Simulation summary

Calculations on a nearest-neighbor Al<sub>Hf</sub>–Ta<sub>Hf</sub> pair in monoclinic hafnium dioxide in P2<sub>1</sub>/c (most stable configuration of each charge state) with DD-r²SCAN (remark: not checked against measurements) yield a trace of the relaxation volume tensor for q = -1, E<sub>F</sub> at the VBM of -4.3 Å3 and a charge-state -1 relaxation volume, Fermi level pinned to the conduction band edge of -5.5 Å3.
Calculations on a nearest-neighbor Sc<sub>Ga</sub>–H<sub>i</sub> pair in α-gallium(III) nitride (most stable configuration of each charge state) with DD-r²SCAN (remark: not checked against measurements) yield a trace of the relaxation volume tensor for q = -1, E<sub>F</sub> at the VBM of 9.1 Å3, a charge-state -1 relaxation volume, Fermi level pinned to the conduction band edge of 3.1 Å3, a slope of defect formation energy vs. (001) biaxial tensile strain, charge state -1, Fermi level at VBM of -144 meV/%, a lowest slope of formation energy vs. tensile strain among defect orientations, uniaxial stress along [100], charge -1, Fermi level at the valence band maximum of -52 meV/% and a max ∂E<sub>form</sub>/∂ε for [100] uniaxial stress, tension positive, maximum taken over orientations, charge state q = -1, ε<sub>F</sub> = VBM of -42 meV/%.
Calculations on B migration by the interstitial mechanism in Ni2Al3 in P-3m1 (at rest B takes a site of Ni and pushes that atom out, at the highest saddle for diffusion within the (001) plane, B next to 3 Ni and 3 Al, host Al displaced off the lattice sites) with r2SCAN (remark: rough, from a coarse k-mesh) yield a relaxation volume ΔV<sub>rel</sub> of 5.6 Å3.
With r2SCAN, we obtain for Ar<sub>i</sub> in theta-aluminium oxide (ground-state configuration along the migration path) (remark: not checked against measurements) a relaxation volume of the defect with charge 0 of 18.6 Å3.
With r2SCAN, we obtain for Ru<sub>i</sub> in carbon in Fd-3m (ground-state configuration along the migration path) (remark: a rival form or path lies close; this method missed its lab check) a relaxation volume of the defect with charge 0 of 22.5 Å3.
Calculations on a nearest-neighbor In<sub>Zr</sub>–V<sub>Zr</sub> pair in B1 zirconium mononitride (ground-state configuration along the migration path) with PBEsol (remark: a rival form or path lies close; not checked against measurements) yield a relaxation volume ΔV<sub>rel</sub> of -1.2 Å3.
Calculations on B trapped at a vacancy of C in Ta2AlC in P63/mmc (B next to 6 Ta) with r2SCAN (remark: rough, from a coarse k-mesh) yield a relaxation volume ΔV<sub>rel</sub> of 1.0 Å3.
With DD-r²SCAN, we obtain for a nearest-neighbor Sb<sub>Si</sub>–V<sub>Si</sub> pair in diamond cubic elemental silicon in Fd-3m (most stable configuration of each charge state) (remark: the spin is unsure) a relaxation volume of the defect with charge 0 of -6.9 Å3, a lowest (most negative or least positive) strain derivative of the formation energy among defect orientations, (001) biaxial tension, q = 0 of -11 meV/%, a (dE_f/dε_∥)_max over orientations, (001) biaxial strain, tension positive, q = 0 of 183 meV/%, a strain sensitivity of the defect formation energy under [110] uniaxial tensile stress, signed minimum over orientations (q = 0) of -16 meV/% and a strain derivative of the defect formation energy for uniaxial stress along [110] (tensile strain positive), charge state 0, maximum over defect orientations of 174 meV/%.
Calculations on Au<sub>Ga</sub> in zinc blende gallium(III) arsenide in F-43m (most stable configuration of each charge state) with DD-r²SCAN yield a trace of the relaxation volume tensor for q = -2, E<sub>F</sub> at the VBM of 6.2 Å3, a charge-state -2 relaxation volume, Fermi level pinned to the conduction band edge of -30.3 Å3, a slope of defect formation energy vs. (001) biaxial tensile strain, charge state -2, Fermi level at VBM of -33 meV/% and a formation energy change per unit tensile strain under [110] uniaxial stress, q = -2, E<sub>F</sub> at the valence band maximum of -16 meV/%.
With PBEsol, we obtain for F<sub>i</sub> in zinc blende ZnTe (ground-state configuration along the migration path) (remark: not checked against measurements) a trace of the relaxation volume tensor for q = -1, E<sub>F</sub> at the VBM of 1.9 Å3 and a charge-state -1 relaxation volume, Fermi level pinned to the conduction band edge of -13.2 Å3.
Calculations on a nearest-neighbor B<sub>Si</sub>–V<sub>Si</sub> pair in β-carborundum (most stable configuration of each charge state) with r2SCAN (remark: the spin is unsure; not checked against measurements) yield a trace of the relaxation volume tensor for q = -1, E<sub>F</sub> at the VBM of -3.2 Å3, a charge-state -1 relaxation volume, Fermi level pinned to the conduction band edge of -2.7 Å3, a min. slope of formation energy vs. (001) biaxial tensile strain across orientational variants of the defect, q = -1, E<sub>F</sub> = VBM of 35 meV/%, a max. slope of formation energy vs. (001) biaxial tensile strain across orientational variants of the defect, q = -1, E<sub>F</sub> = VBM of 74 meV/%, a lowest slope of formation energy vs. tensile strain among defect orientations, uniaxial stress along [110], charge -1, Fermi level at the valence band maximum of 18 meV/% and a max ∂E<sub>form</sub>/∂ε for [110] uniaxial stress, tension positive, maximum taken over orientations, charge state q = -1, ε<sub>F</sub> = VBM of 39 meV/%.
Calculations on Ca on Al's site next to Ca on Al's site in wurtzite AlN in P63mc (in its lowest form at each charge) with r2SCAN (remark: not checked against measurements) yield a trace of the relaxation volume tensor for q = -1, E<sub>F</sub> at the VBM of 24.5 Å3, a charge-state -1 relaxation volume, Fermi level pinned to the conduction band edge of 17.8 Å3, a slope of defect formation energy vs. (001) biaxial tensile strain, charge state -1, Fermi level at VBM of -707 meV/%, a lowest slope of formation energy vs. tensile strain among defect orientations, uniaxial stress along [100], charge -1, Fermi level at the valence band maximum of -261 meV/% and a max ∂E<sub>form</sub>/∂ε for [100] uniaxial stress, tension positive, maximum taken over orientations, charge state q = -1, ε<sub>F</sub> = VBM of -248 meV/%.
Calculations on N at a vacancy of Cu near Cu on Al's site in Cu<sub>2</sub>Al<sub>3</sub> in P-3m1 (single substitution at one Al site, Wyckoff 2d) with r2SCAN yield a relaxation volume in a 180-site supercell of -4.2 Å3 and a shortest defect–Al distance of 1.84 Å.
With r2SCAN, we obtain for a nearest-neighbor Mg<sub>Ga</sub>–Ga<sub>i</sub> pair in β-gallia (most stable configuration of each charge state) (remark: not checked against measurements) a trace of the relaxation volume tensor for q = +2, E<sub>F</sub> at the VBM of 11.0 Å3, a charge-state +2 relaxation volume, Fermi level pinned to the conduction band edge of 25.4 Å3, a slope of defect formation energy vs. (001) biaxial tensile strain, charge state +2, Fermi level at VBM of -43 meV/% and a formation energy change per unit tensile strain under [100] uniaxial stress, q = +2, E<sub>F</sub> at the valence band maximum of -48 meV/%.
Calculations on S on O's site next to a vacancy of O in alpha-quartz GeO2 in P3121 (in the lowest form on its migration path) with DD-r²SCAN (remark: a rival form or path lies close; depends on the cell's size; not checked against measurements) yield a trace of the relaxation volume tensor for q = +2, E<sub>F</sub> at the VBM of -7.6 Å3 and a charge-state +2 relaxation volume, Fermi level pinned to the conduction band edge of 7.6 Å3.
Calculations on a nearest-neighbor Ga<sub>In</sub>–N<sub>O</sub> pair in c-indium sesquioxide (most stable configuration of each charge state) with r2SCAN (remark: not checked against measurements) yield a trace of the relaxation volume tensor for q = +1, E<sub>F</sub> at the VBM of -4.3 Å3, a charge-state +1 relaxation volume, Fermi level pinned to the conduction band edge of 1.1 Å3, a min. slope of formation energy vs. (001) biaxial tensile strain across orientational variants of the defect, q = +1, E<sub>F</sub> = VBM of -24 meV/%, a max. slope of formation energy vs. (001) biaxial tensile strain across orientational variants of the defect, q = +1, E<sub>F</sub> = VBM of 154 meV/%, a lowest slope of formation energy vs. tensile strain among defect orientations, uniaxial stress along [110], charge +1, Fermi level at the valence band maximum of -67 meV/% and a max ∂E<sub>form</sub>/∂ε for [110] uniaxial stress, tension positive, maximum taken over orientations, charge state q = +1, ε<sub>F</sub> = VBM of 94 meV/%.